First-principles data

Ru2Pt7 [#162]
functional: PBEsol
elastic constant C33: 482.3 GPa
elastic constant C44: 106.8 GPa
Poisson's ratio (Hill average): 0.340
longitudinal speed of sound in a polycrystal: 4.739 km/s
transverse speed of sound in a polycrystal: 2.332 km/s
elastic Debye temperature: 318.6 K

TaRh3 [#194]
functional: r2SCAN
elastic constant C33: 536.0 GPa
elastic constant C44: 121.2 GPa
Poisson's ratio (Hill average): 0.286
longitudinal speed of sound in a polycrystal: 5.810 km/s
transverse speed of sound in a polycrystal: 3.182 km/s
elastic Debye temperature: 433.9 K